First-principles data

crystal  symmetry  case  method  result
BaMg$_9$Rh$_2$  I4$_1$/amd  -  r²SCAN  hyperbolic bandwidth 0.00 eV; average imaginary part of the interband relative permittivity (800–2500 nm) 48
La$_2$Rh$_3$IrSn$_4$  P$\bar{4}$m2  Mössbauer signal from 193Ir nuclei  r²SCAN  Ir IS vs. Ir metal -0.54 mm/s
Tl$_3$Mg$_2$F$_7$  I4/mmm  -  r²SCAN  mean Bader basin volume V$_{Bader}$ of Tl 26.1 Å3; mean Bader basin volume V$_{Bader}$ of Mg 4.5 Å3; mean Bader basin volume V$_{Bader}$ of F 13.6 Å3
CaVF$_4$  C2/c  -  r2SCAN+U  electron effective mass along a direction 4° from [001] 0.67 m0; b-axis electron effective mass 0.69 m0; effective electron mass at 4° to the a* axis 0.78 m0
MnFe(BO$_3$)$_2$  P$\bar{1}$  -  r2SCAN+U  m$_e$* 1.10 m0
MnAu$_3$Zn$_2$  P4/mmm  -  r²SCAN  volume 16 Å3/atom
Bi$_4$Ir$_2$O$_{11}$  P$\bar{1}$  -  r²SCAN  total magnetic moment per atom 0.0 μ_B/atom
NbMnPd$_6$  P4/mmm  -  r²SCAN  V$_{zz}$ at the Nb nucleus -0.80 ×10²¹ V/m²; quadrupole asymmetry parameter for niobium 0.00; magnitude of C$_Q$(Nb) 6.22 MHz; highest nuclear quadrupole resonance frequency of niobium 1.04 MHz; V$_{zz}$ at the Mn nucleus 0.79 ×10²¹ V/m²; quadrupole asymmetry parameter for manganese 0.00